Calculated properties

r²SCAN gives In₆IrO₁₂ (R-3) a splitting between the top valence band and the next same-spin band of 0.00 eV.
r²SCAN gives EuHfO₃ (Imma) a splitting between the top valence band and the next same-spin band of 0.00 eV.
r²SCAN predicts that LaCu₇O₁₂ (Im-3) has a splitting between the top valence band and the next same-spin band of 0.00 eV.
r2SCAN+rVV10 gives Hg₂MnTe₃ (P3m1) a splitting between the top valence band and the next same-spin band of 0.00 eV.
r2SCAN+rVV10 gives C₃H₆Cl₄CuN₂O (P2₁/c) a splitting between the top valence band and the next same-spin band of 0.08 eV.
r²SCAN gives Ag₃ReCl₂F₆ (C2/m) a splitting between the top valence band and the next same-spin band of 0.13 eV.
r²SCAN predicts that AgCd₂WO₆ (C2/m) has a splitting between the top valence band and the next same-spin band of 0.68 eV.
r²SCAN predicts that NaEuP4O12 (P21/c) has a splitting between the top valence band and the next same-spin band of 0.00 eV and a separation of the valence-band edges of the two spin channels of 0.07 eV.
r2SCAN+U gives CsFeF₄ (Pmma) a splitting between the top valence band and the next same-spin band of 0.00 eV.
r2SCAN+U+rVV10 gives Na₂Fe₂Cl₇ (P2₁) a splitting between the top valence band and the next same-spin band of 0.00 eV and a separation of the valence-band edges of the two spin channels of 0.86 eV.
r2SCAN+U predicts that ZnCoP₂O₇ (C2) has a splitting between the top valence band and the next same-spin band of 0.16 eV.
r2SCAN+rVV10 predicts that Ba₂MgNpS₅ (Cmc2₁) has a splitting between the top valence band and the next same-spin band of 0.00 eV.
r2SCAN+rVV10 gives C₁₄H₁₀MnN₆Ni (C2/m) a splitting between the top valence band and the next same-spin band of 0.29 eV.
r2SCAN+U predicts that Ca₂MnO₃(PO₄) (Cm) has a splitting between the top valence band and the next same-spin band of 0.08 eV.
r2SCAN+U predicts that Na₄Ni₅O₁₀ (P-1) has a splitting between the top valence band and the next same-spin band of 0.03 eV.
r2SCAN+rVV10 predicts that KNaNpSe₃ (P2₁/m) has a splitting between the top valence band and the next same-spin band of 0.03 eV.
r2SCAN+U+rVV10 predicts that RbBe₂MnCl₈ (P-1) has a splitting between the top valence band and the next same-spin band of 0.18 eV and a separation of the valence-band edges of the two spin channels of 0.19 eV.
r²SCAN predicts that TlMn(SeO₄)₂ (C2/m) has a splitting between the top valence band and the next same-spin band of 0.98 eV.
r2SCAN+U gives Rb₂V₄O₉ (P4₂/m) a splitting between the top valence band and the next same-spin band of 0.00 eV.
r2SCAN+rVV10 gives In₂GaPuI₆ (R3) a splitting between the top valence band and the next same-spin band of 0.08 eV.
r2SCAN+rVV10 predicts that Na₂PdIBr₆ (P1) has a splitting between the top valence band and the next same-spin band of 0.30 eV.
r2SCAN+U gives RbSn₂MoF₈ (P-1) a splitting between the top valence band and the next same-spin band of 0.25 eV.
r2SCAN+U gives RbZrVF₇ (Cmcm) a splitting between the top valence band and the next same-spin band of 0.13 eV.
r²SCAN predicts that SrZnF5 (C2/c) has a splitting between the top valence band and the next same-spin band of 0.35 eV.